formula & case & method & remark & stable charge with the Fermi level at the VBM of GaN [e] & stable charge with the Fermi level at the CBM of GaN [e] \\
\hline
N on O's site near the interface of SiO2 on the polar faces of GaN & 2.0 Å into the amorphous SiO2 from interface 2, the N face, (000-1), of GaN against SiO2, at a site bonded to 1 Ga + 1 Si & HISS & one site in one model; shallow levels aren't counted & 2 & -1 \\
near-interface N vacancy in Al₂O₃/GaN(0001) & depth 0.9 Å in the GaN, N-polar (0001̄) face against Al₂O₃, interface 2 & r2SCAN & one site in one model; shallow levels aren't counted; a lower state of another sort isn't counted & 3 & 1 \\
S-substituted two-Si-backed N dangling bond in the interface region of Si₃N₄ on polar GaN surfaces & interface 2, GaN (0001̄) (N face)/amorphous Si₃N₄, d = 2.5 Å into the Si₃N₄ & r2SCAN & one site in one model; shallow levels aren't counted & 2 & 0.00 \\
interstitial O near the interface of Al2SiO5 on GaN(0001) & 5.4 Å into the GaN from interface 2, the N face, (000-1), of GaN against Al2SiO5, bonded to 4 Ga at charge +2, bonded to 3 Ga at charge -2 & HISS & one site in one model; shallow levels aren't counted; includes a wider rearrangement of the stack; the defect moves or rebonds away from this site & 2 & -2 \\